First-principles data

With HSE06, we obtain for In4AlP4As [Imm2] (+3% biaxial strain in the (010) plane, other dimensions held) a calculated band gap of 1.1 eV.